| Formula | Symmetry | System | Method | Remark | Log10 of the vacancies per host atom needed to trap half of the I (100 °C) | Log10 of the vacancies per host atom needed to trap half of the I (400 °C) | Log10 of the vacancies per host atom needed to trap half of the I (800 °C) |
|---|---|---|---|---|---|---|---|
| Ni2Al3 | P-3m1, No. 164 | bound I–vacancy pair, with the vacancy on the Al site,, lowest in energy of the symmetry-distinct Al sites | r2SCAN | not checked against measurements; the lowest interstitial has a host atom off its site, which may take a high barrier to reach; in the undisturbed crystal it would dissolve less, bind to vacancies much more strongly and perhaps move faster; includes the vacancy's move to another kind of site | -56.8 | -31.4 | -19.6 |